Calculated properties

| Crystal | Symmetry | System | Functional | Remark | Result |
|---|---|---|---|---|---|
| ZnTe doped to 10^18.35 cm⁻³ with arsenic and grown at 950 °C with the anion chemical potential a fraction 0.42 of the way from the anion-poor to the anion-rich limit | - | - | r2SCAN | - | log₁₀ of the valence-band hole concentration in cm⁻³ 18.47; log10 of the solubility limit in cm⁻³ 20.25; dopant supersaturation -0.896 eV |
| Si: silicon with 1 As and 1 C added, and 3 Si removed, structure f0dc77 | - | - | PBEsol | - | energy change from the start -0.39 eV |
| Rh/Ir/Ru(0001) under +1.1% strain | - | - | RPBE | - | d-band center ε_d -1.75 eV; E_exch with layer 2 (minimum) 0.19 eV; dissolution potential 0.783 V |
| LaSm3Bi8O18 | P2 | - | r2SCAN meta-GGA | - | cell volume per atom 17.6 Å^3/atom |
| CaRh2P2 (001) surface | I4/mmm | - | r2SCAN meta-GGA | - | surface energy σ 0.99 J/m2 |
| EuPt2Si2 | P4/nmm | - | r2SCAN meta-GGA | - | D_calc 11.16 g/cm^3; ΔE vs. competing phases -64 meV per atom; cohesive energy 5.65 eV per atom; density of states at the Fermi energy 0.66 per eV per atom |
| Sr3Y2Pd5 | P4/mmm | - | r2SCAN meta-GGA | - | cell volume per atom 23.8 Å^3/atom |
| BaRh2B2 (101) surface | Fddd | - | r2SCAN meta-GGA | - | WF 3.23 eV |
| Ba2PdBi | Fm-3m | - | r2SCAN+rVV10 | - | heat of formation -0.73 eV per atom |
| CaY2Pd2 | C2/m | - | r2SCAN meta-GGA | - | D_calc 5.58 g/cm^3; ΔE vs. competing phases 52 meV per atom; cohesive energy 4.39 eV per atom; density of states at the Fermi energy 0.75 per eV per atom |
| CsPt5GaSb2 | P4/mmm | - | r2SCAN+rVV10 | - | D_calc 11.96 g/cm^3; cohesive energy 4.97 eV per atom; density of states at the Fermi energy 0.23 per eV per atom |
| RbAl(SeO4)2 | P-3 | - | r2SCAN meta-GGA | - | hole self-trapping energy 0.99 eV; depth of the hole polaron level 2.73 eV |
| NaErCl4 | P2/c | - | r2SCAN meta-GGA | - | heat of formation -2.46 eV per atom |
| SrAl4 | I4/mmm | - | r2SCAN+rVV10 | - | heat of formation -0.26 eV per atom |
| Li-doped CuGaSe2 (10^18.5 cm⁻³) grown at 650 °C with an anion share of 1 and a Cu share of 0.75 | - | - | HSE with 33% exact exchange | a lower limit | log10 of the solubility limit in cm⁻³ 21.50 |
| Zn2P2SeS5 (001) surface | P2_1/m | against: water | HSE06, with the vacuum from r2SCAN+rVV10 | - | ionization energy (HSE06) 6.44 eV; E_vac − E_C (HSE06) 3.40 eV |